First-principles data

crystal  space group  system  theory  remark  result
SrCdAg5  I-4m2  -  PET-OMat-S (machine-learned potential)  -  cell volume per atom 22 A^3/atom
CrB-type VB  Cmcm  -1.6% uniaxial strain along [010]  PET-OMAD-S (machine-learned potential)  without LO-TO splitting  highest phonon wavenumber at q = 0 (without LO–TO splitting) 780 cm-1